Computed values

Formula  Space group  System  Functional  Remark  Result
bond-breaking step that turns adsorbed Al(C<sub>2</sub>H<sub>5</sub>)Cl<sub>2</sub> into adsorbed Al(C<sub>2</sub>H<sub>5</sub>)Cl plus chlorine adatom on Al/Ni-terminated NiAl(110)  -  -  RPBE//rev-vdW-DF2  the saddle has no imaginary mode on a rigid slab  transition-state energy relative to the adsorbed reactant 0.42 eV; E<sub>TS</sub> relative to the gas-phase reactant -0.17 eV
aqueous conversion of [Ge(OH)(H2O)3]⁺ (seesaw, singlet) to [Ge(OH)(H2O)2]⁺ (trigonal pyramidal, singlet)  -  equation balanced using liquid H2O  r²SCAN-D4/SMD//B3LYP-D4 with no outer waters  not checked against measurements  ΔG⦵ at 25 °C -4.6 kJ mol⁻¹
the reaction Ta(CH3O)3* → Ta(CH3O)2* + CH3O* on N-terminated ε-TaN(10-11)  -  -  RPBE//rev-vdW-DF2  -  transition-state energy relative to the adsorbed reactant 0.44 eV
surface-hydroxylated m-ZrO<sub>2</sub>(-111) (4.5 OH_br/nm²)  -  O atom (in C2H7NOZr; bonded to H and Zr) of the adsorbed product of the step (O)2Zr(NMe2)2* + H2O → (O)2Zr(NMe2)(OH)* + HNMe2 (earlier: Zr(NMe2)4 binds at O-H and loses NMe2 as HNMe2, then the grafted group loses NMe2 as HNMe2 to another O-H), adsorbed at a surface density of 0.75 × 10¹⁴ per cm²  PBEsol ΔSCF on r²SCAN+rVV10 geometries  not checked against measurements; the product may have lower forms  O 1s chemical shift referenced to the oxygen atom bonded to 2 H in the free H<sub>2</sub>O molecule -3.75 eV
amorphous InGaZnO<sub>4</sub> generated with a cooling rate of 270 K/ps  -  O atom (bonded to 2 Ga and 1 Zn at 1.85 to 1.95 Å), quenched, defect-free, sample ID 1  HSE06 on r²SCAN geometries  such values missed their lab check; a learned potential made the glass  ¹⁷O C_Q 6.00 MHz
monoclinic HfO2  P21/c  interstitial O, charge +1, spin 1/2, about C1 symmetry, nucleus: O with 3 Hf at 2.07 to 2.13 Å and 1 O at 2.20 Å, 2.2 Å from the atom with the most spin  PBEsol on HSE06 geometries  -  ¹⁷O A<sub>iso</sub> -22.8 MHz; anisotropic part b of the ¹⁷O hyperfine interaction (A∥ = a<sub>iso</sub> + 2b) -32.9 MHz; e²qQ/h for ¹⁷O -2.26 MHz; ∫(ρ↑ − ρ↓) dV over the atom's Voronoi cell 0.207 electrons
Sc–Pd pair (neutral atoms, isolated)  -  head-on approach along the lowest potential curve found, at the stated c.m. energy  scalar-relativistic Hartree-Fock  not checked against measurements  minimum internuclear distance at a collision energy of 1000 eV 0.592 Å; minimum internuclear distance at a collision energy of 3000 eV 0.4056 Å
C  Fd-3m  tensile loading in the [110] direction, uniaxial stress state  RPBE  -  true stress σ at a tensile strain of 1% 10.7 GPa; true stress σ at a tensile strain of 2.5% 25.4 GPa; true stress σ at a tensile strain of 5% 46.8 GPa; true stress σ at a tensile strain of 7.5% 64.6 GPa; true stress σ at a tensile strain of 10% 78.9 GPa; true stress σ at a tensile strain of 12.5% 90.2 GPa
α-Al<sub>2</sub>O<sub>3</sub>(0001) following HBr adsorption on the bare surface to θ = 5.1 nm⁻²  -  1.37 nm² surface cell  r²SCAN+rVV10  -  average Bader charge, before surface modification, on surface Al atoms that receive 1 added Br 2.55 e; q_Al from Bader analysis, averaged over surface Al with 1 bonded added Br, after modification 2.54 e; avg. Al-O back bond length, surface before modification, intact bonds, surface Al with 1 added Br 1.687 Å; average backbond length to O after the modification for surface Al bound to 1 of the added Br (intact backbonds only) 1.785 Å
NaCl-type Zn<sub>0.67</sub>Mg<sub>0.33</sub>O with Ga on 12.5% of cation sites, compensated by 6.25% cation-site vacancies  -  fully relaxed Zn<sub>23</sub>Mg<sub>16</sub>Ga<sub>6</sub>O<sub>48</sub> supercell, one special quasi-random structure  r²SCAN+rVV10  -  Q<sub>Bader</sub>(Zn), mean 1.33 e; Q<sub>Bader</sub>(Mg), mean 1.75 e; Q<sub>Bader</sub>(Ga), mean 1.96 e; Q<sub>Bader</sub>(O), mean -1.46 e
ZrO<sub>2</sub>, tetragonal, S.G. P42/nmc, cation sites 3.12% Gd and 3.12% Ta  -  fully relaxed Zr<sub>30</sub>GdTaO<sub>64</sub> supercell, one special quasi-random structure  r²SCAN+rVV10  -  mean Born effective charge on Gd atoms 4.07 e; mean Born effective charge on Zr atoms 5.45 e; mean Born effective charge on Ta atoms 6.13 e; mean Born effective charge on O atoms -2.72 e
PbInRh<sub>3</sub>S<sub>2</sub>  R-3m  geometry optimized at the r²SCAN level  r2SCAN  -  specific Sharvin conductance, (0001) plane 0.0959 ×10¹⁵ S/m²; specific Sharvin conductance, (10-10) plane 0.184 ×10¹⁵ S/m²; specific Sharvin conductance, (11-20) plane 0.183 ×10¹⁵ S/m²; specific Sharvin conductance, (10-11) plane 0.179 ×10¹⁵ S/m²
Rh<sub>2</sub>Si  Pnma  (100) surface orientation, [010] transport direction, no grain boundaries, purely diffuse surface scattering  r²SCAN + a Boltzmann size-effect model  not checked against measurements; its bulk resistivity comes from a calculation that missed its lab check  295 K resistivity of a 5 nm-thick film 82.9 μΩ cm; 295 K resistivity of a 10 nm-thick film 72.8 μΩ cm; 295 K resistivity of a 20 nm-thick film 67.9 μΩ cm
4H-SiC  -  vacant silicon site complexed with an interstitial oxygen atom, 4H polytype, charge +1, spin 1/2, on the hexagonal site of Si, about Cs symmetry, nucleus: Si with 4 C at 1.84 to 1.89 Å, 1.84 Å from the atom with the most spin, mean of 3 alike  DD-PBE0 on HSE06 geometries  a lower, rearranged state exists; the isotropic part lacks core polarization  ²⁹Si Fermi contact term 29.0 MHz; A<sub>dip</sub>(²⁹Si) (A∥ = A<sub>iso</sub> + 2A_dip) 0.61 MHz
bare (110) face of molybdenum  -  Mo(CO)6 adsorbed on a full inhibitor layer of 1,3-dimethylimidazol-2-ylidene (bound by IMe → C5H7N2* + ½ H2; 2.6 per nm²), 1.54 nm² slab cell, gas phase at 10 Pa  transition-state theory on rev-vdW-DF2//r²SCAN+rVV10  not checked against measurements; the adsorbed precursor has a lower state, perhaps behind a barrier; with estimated vibrations  log10 of the fractional coverage of physisorbed or chemisorbed intact molecules in equilibrium with the gas at 250 °C, not counting reactions -8.9
CF3C(O)CCO adsorbed on Cu(111)  -  -  r²SCAN+rVV10//rev-vdW-DF2  the same calculation in rev-vdW-DF2 missed its lab check  reaction energy of formation from gaseous H<sub>2</sub>O, CH<sub>4</sub>, HF and H<sub>2</sub> 8.32 eV
a single F adatom on Co(0001)  -  -  RPBE  not checked against measurements  adsorption energy relative to the free atom (negative = bound) -3.950 eV
perovskite SrTiO<sub>3</sub>:Hf (1 Hf_Ti per 4 f.u.)  -  (110) film, +2% epitaxial strain, P1 structure, pseudocubic cell with a ≤ b  r²SCAN+rVV10  not checked against measurements; for one orientation of the dopants; the cell is polar, so this may be a frozen ferroelectric's response; omits the quantum motion that keeps real SrTiO3 non-polar; includes local shifts around the defects  polarization estimated from nominal ionic charges 15.5 μC cm⁻²
F at the coincidence interface of Rh(111) with two sheets of graphene  -  one solute in every 0.81 nm², 13:16 surface cells coincident, 13.9° twist, graphene lattice strained by -1.6% and -1.6%  rev-vdW-DF2  the same calculation in r2SCAN missed its lab check; an idealized interface, with no sites tried inside the graphene  strengthening/embrittling energy per solute atom in the Rice-Wang model (solute on the cleaved graphene face, embrittling when negative) 1.15 eV
adsorbate-free Ru (0001) facet  -  surface Ru atom (bonded to 9 Ru, and to 2 C of the adsorbate; 0.1 Å above the adsorbate-free surface's top heavy atom; one of 2 alike) beside intact adsorbed C2H2, adsorbed at a surface density of 0.99 × 10¹⁴ per cm²  r²SCAN on r²SCAN+rVV10 geometries  -  net Bader charge of the ruthenium atom in the ground state 0.14 e; final-state Bader charge of Ru, including the core-hole charge -0.17 e
gaseous Co(CO)(NO)(N2)  -  name: carbonyl(dinitrogen)(nitrosyl)cobalt  ωB97X-D3(BJ)  -  zero-point energy correction 0.616 eV; lowest normal-mode frequency (harmonic) 58 cm⁻¹; highest harmonic vibrational frequency 2439 cm⁻¹
Cl adatom on clean Au(111)  -  adsorbate surface density 0.86 × 10¹⁸ m⁻²  RPBE  the real surface's reconstruction is left out  shortest Cl(adsorbate)-Au(surface) bond length 2.70 Å
non-crystalline SiO<sub>2</sub> carrying 4.1 OH per nm² of surface  -  O atom (bonded to C and Al, and to Si of the surface) of intact adsorbed AlMe2(OiPr), adsorbed at a surface density of 0.69 × 10¹⁴ per cm²  PBEsol ΔSCF on r²SCAN+rVV10 geometries  not checked against measurements; one small patch, and a learned potential made the glass; the surface is metastable, as it has a lower form; at best metastable, as a reacted form is lower  BE(O 1s) − BE(O 1s of O bonded to C and Al in AlMe2(OiPr) gas) 1.81 eV
amorphous oxide with a metal composition of In:Ga:Zn = 2:1:1  -  In atom (bonded to 6 O; 3.84 Å from the defect) at an O vacancy (charge 0; the missing O was bonded to 2 In and 2 Zn; nearest metals Zn at 1.6 Å, In at 1.9 Å, In at 2.2 Å, Zn at 2.4 Å and In at 3.5 Å)  HSE06 on r²SCAN geometries  such values missed their lab check, which had only other elements; a learned potential made the glass  indium-115 quadrupolar coupling C_Q -109 MHz
gaseous W(O)H2  -  name: dihydridooxotungsten  ωB97M-V//ωB97X-D3(BJ)  -  ground-state spin multiplicity (2S + 1) 3
gaseous Ge(NEtMe)2  -  -  ωB97M-V//PBE0-D3(BJ)  -  ground-state multiplicity 1
hexagonal ZrBaSe<sub>3</sub>  -  geometry optimized at the r²SCAN level  r²SCAN + spin-orbit coupling + Boltzmann transport with a constant mean free path  the same calculation in r2SCAN missed its lab check; without dispersion, so weakly bound layers or chains may lie too far apart; its Fermi surface is small, so slight doping could change this greatly; it has a gap, or nearly one, in some functional, so may be no metal; the mean Hall coefficient's sign depends on the scattering that is assumed; may not be converged  ordinary Hall effect (OHE) coefficient in a weak a-axis magnetic field at 295 K (negative for electrons) -910 ×10⁻¹⁰ m³/C; weak-field ordinary Hall constant at 295 K for a c-axis field (positive if hole-like) 1040 ×10⁻¹⁰ m³/C; ordinary ⟨R<sub>H</sub>⟩ (295 K, B → 0, orientation average) -262 ×10⁻¹⁰ m³/C
the gas-phase dissociative ionization e⁻ + GeF2(NH2)2 → GeF2(NH2) + NH2⁺ + 2 e⁻  -  -  CCSD(T)//ωB97X-D3(BJ)  not checked against measurements  minimum energy thermochemically required for the reaction at 0 K 15.06 eV
sublimation of 2 mol of solid HfCl<sub>4</sub> to 1 mol of gaseous Hf<sub>2</sub>Cl<sub>8</sub>  -  crystallizing as chains in P2/c, with Z = 2 for the primitive cell  r²SCAN-D4//rev-vdW-DF2  the same calculation in rev-vdW-DF2 missed its lab check on differences between like compounds  static sublimation energy without vibrational contributions 147.9 kJ mol⁻¹; ΔH<sub>sub</sub>(298 K) 143.0 kJ mol⁻¹
Si–O bond cleavage in Si(OSiH<sub>3</sub>)<sub>3</sub>-OH (a cluster model of SiO<sub>2</sub>) by aqueous F⁻ in the presence of NH<sub>4</sub>⁺  -  associative alternative to the most favorable pathway found, 1 M etchant as a preformed complex, 3 added explicit waters  LC-ωPBE-D3(BJ)/SMD//B3LYP-D4  this method missed its lab check  Δ‡G at 25 °C (greatest increase from the reactants or any preceding local minimum) 79.2 kJ mol⁻¹
solid Ir(C5Me5)(cod)  -  P21/c molecular solid, 4 f.u. in each primitive cell, hypothetical packing borrowed from the analogous cobalt compound  r²SCAN-D4//rev-vdW-DF2  the same calculation in rev-vdW-DF2 missed its lab check on differences between like compounds  static sublimation energy without vibrational contributions 102.6 kJ mol⁻¹; ΔH<sub>subl</sub> at 298 K (est., static energy less 2RT) 97.6 kJ mol⁻¹; static sublimation energy (D4 dispersion term only) 71.9 kJ mol⁻¹
amorphous oxide with a metal composition of In:Ga:Zn = 4:2:3  -  O atom (bonded to 2 In, 1 Ga and 1 Zn; 2.81 Å from the defect) at an O vacancy holding one H (charge -1; as H on metal; the missing O was bonded to 3 In; nearest metals In at 1.7 Å, In at 2.1 Å, In at 2.3 Å, Ga at 3.0 Å and Zn at 3.1 Å)  LAK on r²SCAN geometries  such values missed their lab check; a learned potential made the glass; it may ionize in a larger cell; metals trap two of the electrons, and in HSE06 such forms are almost never as stable as charge +1  ¹⁷O C_Q 2.56 MHz